Calculated properties

compound; space group; system; theory; remark; result
bare Ru(0001); -; "reaction RuO4 → RuO3* + O* at a full inhibitor layer of butyl(dimethylamino)dimethylsilane (bound by SiMe2(nBu)(NMe2) → SiC8H20N* + ½ H2; 1.9 per nm²), less one molecule per cell,, 1.57 nm² cell"; r2SCAN+rVV10; not checked against measurements; reaction energy to the adsorbed products, relative to the separated reactants -5.57 eV
neutral Ni atom interacting with a neutral Xe atom in vacuum; -; lowest electronic state found, spin-unrestricted; scalar-relativistic r2SCAN; -; "expectation value of the total spin-squared operator S² at r = 1.3 Å 0.00; expectation value of the total spin-squared operator S² at r = 1.4 Å 0.00; expectation value of the total spin-squared operator S² at r = 1.5 Å 0.00; expectation value of the total spin-squared operator S² at r = 1.6 Å 0.00; expectation value of the total spin-squared operator S² at r = 1.8 Å 0.00; expectation value of the total spin-squared operator S² at r = 2 Å 0.00"
amorphous indium gallium zinc oxide with an atomic ratio of In:Ga:Zn = 3:1:1; -; "In atom (bonded to 5 O; 3.61 Å from the defect) at an O vacancy holding one H (charge +1; as H on metal; the missing O was bonded to 2 In, 1 Ga and 1 Zn; nearest metals Ga at 1.9 Å, In at 2.4 Å, In at 2.5 Å, Zn at 2.6 Å and In at 3.4 Å)"; DFT (r2SCAN); "such values missed their lab check, which had only other elements; a learned potential made the glass"; "C_Q (e²qQ/h) of ¹¹⁵In 155 MHz; EFG asymmetry parameter η 0.77"
clean (111)-oriented silver surface; -; recoil ejection of Ag from the surface, kick along the outward normal to the Ag atom, which has 9 Ag-Ag bonds to the surface and is outermost, 0.86 nm² cell at 0 K; RPBE on r2SCAN geometries; the same calculation in r2SCAN missed its lab check on differences between elements' cohesive energies; neutral Ag removal energy at frozen geometry 2.31 eV
OH-terminated amorphous SiO2 (4.1 OH nm⁻²); -; "Si atom (in C7H20NSi, which has no bond to the surface; bonded to 3 C and N) of reacted SiMe3(NEt2) (turned into C7H20NSi (with H from the slab, with no bond to the surface)), coverage 0.69 per nm²"; HSE06 ΔSCF on r2SCAN+rVV10 geometries; "its lab check passed, but had no case like this; one small patch, and a learned potential made the glass; the surface is metastable, as it has a lower form; other products may be lower"; "silicon 2p3/2 ionisation energy referred to the adsorbate-free surface's vacuum level after calibration against a single measured line 106.87 eV; XPS chemical shift of Si 2p3/2 from the substrate component -2.05 eV"
clean surface of amorphous HfO2; -; ligand transfer O* + CCl4 → O-CCl3* + Cl*, which hands Cl to a top Hf atom (originally bonded to 5 O), 1.19 nm² cell; r2SCAN+rVV10; "not checked against measurements; one patch of a glass that a learned potential made"; "initial-state adsorption energy E_ads (negative values indicate binding) -0.91 eV; energy change from the separated reactants to the product -2.09 eV"
La-substituted m-phase Hf0.5Zr0.5O2 (P21/c) with a La cation fraction of 6.25% and a compensating O-vacancy fraction of 1.56%; -; clamped to the polar phase's (001) plane at -1% biaxial strain, in its own lowest orientation, one quasi-random Hf15Zr15La2O63 cell; r2SCAN+rVV10; -; "effective CN of La 6.0; mean La bond length 2.354 Å; effective CN of Hf 6.6; mean Hf bond length 2.119 Å; effective CN of Zr 6.6; mean Zr bond length 2.131 Å"
aqueous [Fe(NH3)2(OH)(H2O)2]⁺; -; trigonal bipyramidal, quintet; B3LYP-D4/C-PCM with no outer waters; -; largest harmonic wavenumber 3836 cm^-1
In2O3 in the amorphous state; -; "In atom (bonded to 5 O; to 6 O without the defect; 2.70 Å from the defect) at an O vacancy holding two H (charge 0; as two H on metals; the missing O was bonded to 4 In; nearest metals In at 2.1 Å, In at 2.4 Å, In at 2.7 Å, In at 2.8 Å and In at 3.5 Å)"; DFT (r2SCAN); "not checked against measurements; a learned potential made the glass; includes a lasting rearrangement of the glass; with the core hole its sign may differ"; "initial-state ΔBE(In 1s) vs. the In mean in the defect-free film 0.09 eV; initial-state indium 1s core-electron binding energy minus that of the same atom without the defect 0.17 eV"
4H-SiC; -; interstitial titanium, net spin 1 μB at charge +3 and 2 μB at charge +2; hybrid DFT (HSE06); -; "configuration coordinate displacement ΔQ for the +3/+2 transition 1.09 amu^½ Å; largest single-atom relaxation between charge states +3 and +2 0.12 Å"
gaseous Pd(PF3)3; -; -; PBE0-D3(BJ); -; "permanent electric dipole moment 0.00 D; highest occupied molecular orbital (HOMO) energy -7.87 eV; calculated HOMO/LUMO gap, ΔEH-L 5.34 eV; zero-point vibrational energy (ZPVE) 79.6 kJ mol⁻¹; standard molar entropy S°_m(298 K) 583 J/(mol K); harmonic frequency of the mode with the highest IR intensity 887 cm^-1"
MoBe12; I4/mmm; r2SCAN structure; LAK; -; "Sharvin conductance per unit area through the (001) plane 0.405 ×10¹⁵ S/m²; Sharvin conductance per unit area through the (100) plane 0.292 ×10¹⁵ S/m²; Sharvin conductance per unit area through the (110) plane 0.306 ×10¹⁵ S/m²; Sharvin conductance per unit area through the (101) plane 0.382 ×10¹⁵ S/m²; Sharvin conductance per unit area through the (111) plane 0.368 ×10¹⁵ S/m²"
loss of H⁺ and H2O from [Ag(C3H4N2)(H2O)2]⁺ to give [Ag(C3H4N2)(OH)] in water; -; ligand, in any protonation state: imidazole; ωB97M-V/SMD//B3LYP-D4 with no outer waters and a literature proton hydration energy; "this method missed its lab check; the method's mean absolute error on like measurements is 4.1 log units"; "negative base-10 logarithm of the acid dissociation constant at 25 °C 8.3; standard Gibbs free energy change for the reaction at 25 °C 47.5 kJ mol⁻¹"
single Y adatom on a free-standing pristine GaS monolayer; -; -; RPBE on r2SCAN+rVV10 geometries; "the same calculation in r2SCAN+rVV10 missed its lab check; a lower state that displaces an atom of the sheet isn't counted"; E_sheet + E_free atom − E_sheet+atom at the most stable site 2.22 eV
ZnO:Se (wurtzite, 8.33% of anion sites substituted); -; stress-free, Zn48O44Se4 cell, single domain; hybrid DFT (HSE06); the same calculation in r2SCAN+rVV10 missed its lab check; "piezo coefficient d33 9.4 pm/V; piezo coefficient d31 -4.6 pm/V; piezo coefficient d15 -10.0 pm/V; d33,f of a substrate-clamped film along the c axis 5.26 pm/V"
Cu; Fm-3m; free-standing 0.99 nm diameter [111] nanowire, 42 atoms per repeat; DFT (r2SCAN); -; "broken-bond fraction of the ideal bulk-truncated structure (bulk bonds ≤ 3.03 Å) 25 %; share of atoms with fewer nearest neighbours than in the bulk (ideal cut) 71 %"